orthorhombic AuV₂S₄ in #44
functional: r2SCAN
remark: may be too low, without LO-TO splitting
highest phonon frequency: 486 cm-1

monoclinic CaSb₂F₁₂ in #5
functional: r2SCAN+rVV10 and r2SCAN
elastic constant (C44): 10.6 GPa
elastic constant (C55): 16.3 GPa
elastic constant (C66): 8.8 GPa
elastic constant (C15): 4.8 GPa
elastic constant (C25): -5.1 GPa
elastic constant (C35): -0.2 GPa

tetragonal FeAl₂B₂ in #127
functional: r2SCAN
rms displacement along one axis at 0 K (Fe): 0.037 Å
rms displacement along one axis at 0 K (Al): 0.046 Å
rms displacement along one axis at 0 K (B): 0.054 Å

orthorhombic Sr₁₀Si₁₀O in #71
functional: r2SCAN
highest phonon energy: 57 meV

6R-lead diiodide
functional: r2SCAN+rVV10 and r2SCAN
mean longitudinal polar phonon: 13 meV

TlSe-type InGaTe₂
functional: r2SCAN+rVV10
remark: has imaginary modes; without LO-TO splitting
highest zone-center phonon: 227 cm⁻¹

vlodavetsite (Ca₂Al(SO₄)₂ClF₂·4H₂O), p-type carriers
functional: HSE06 + spin-orbit coupling
remark: The holes are so heavy that they may hop rather than move in bands, which the calculation assumes
Seebeck coefficient at 900 K (doping 1e+18 per cm³): 817 μV/K
Seebeck coefficient at 900 K (doping 1e+19 per cm³): 619 μV/K
Seebeck coefficient at 900 K (doping 1e+20 per cm³): 420 μV/K
Seebeck coefficient at 900 K (doping 1e+21 per cm³): 218 μV/K

trigonal LaRhSbO₆ in #149
functional: r2SCAN
remark: may be too low, without LO-TO splitting
highest phonon frequency: 698 cm-1

trigonal Sr₂H₃I in #164
functional: r2SCAN
rms displacement along one axis at 0 K (Sr): 0.046 Å
rms displacement along one axis at 0 K (H): 0.154 Å
rms displacement along one axis at 0 K (I): 0.044 Å

monoclinic PtSeO₃ in #11
functional: r2SCAN + spin-orbit coupling
undoped conductivity over relaxation time (best conducting, 900 K): 0.00014 ×10¹⁸ per Ω m s
undoped conductivity over relaxation time (second, 900 K): 7.7e-05 ×10¹⁸ per Ω m s
undoped conductivity over relaxation time (third, 900 K): 3.9e-05 ×10¹⁸ per Ω m s

monoclinic C₄H₂KN₃O in #14
functional: r2SCAN+rVV10
mean phonon frequency (K): 125 cm-1
mean phonon frequency (C): 856 cm-1
mean phonon frequency (O): 487 cm-1
mean phonon frequency (N): 563 cm-1
mean phonon frequency (H): 1709 cm-1

orthorhombic Ba₂ZnS₃ in #62, calculated at 300 K
functional: r2SCAN+rVV10
lattice thermal conductivity (a): 1.7 W/(m K)
lattice thermal conductivity (b): 2.6 W/(m K)
lattice thermal conductivity (c): 1.7 W/(m K)

defect chalcopyrite HgAl₂Se₄ in #82, p-type carriers
functional: HSE06 + spin-orbit coupling
Seebeck coefficient at 900 K (doping 1e+18 per cm³): 789 μV/K
Seebeck coefficient at 900 K (doping 1e+19 per cm³): 590 μV/K
Seebeck coefficient at 900 K (doping 1e+20 per cm³): 393 μV/K
Seebeck coefficient at 900 K (doping 1e+21 per cm³): 202 μV/K

orthorhombic Zn(NH₃)CO₃ in #33, p-type carriers
functional: r2SCAN + spin-orbit coupling
Seebeck coefficient at 300 K (doping 1e+18 per cm³): 692 μV/K
Seebeck coefficient at 300 K (doping 1e+19 per cm³): 494 μV/K
Seebeck coefficient at 300 K (doping 1e+20 per cm³): 301 μV/K
Seebeck coefficient at 300 K (doping 1e+21 per cm³): 140 μV/K

trigonal terbium oxysulfide in #164
functional: r2SCAN
highest phonon frequency: 558 cm-1
highest longitudinal phonon frequency at gamma: 557 cm-1
mean phonon frequency: 273 cm-1
Debye temperature of the mean phonon frequency: 523 K
widest phonon gap: 0 cm-1
zero point energy: 50.7 meV/atom

cubic TaRhGe in #216
functional: r2SCAN
largest shear thickness coupling k2: 0.0 %
largest clamped film e31f: 0.03 C/m²
largest harvesting figure: 0 GPa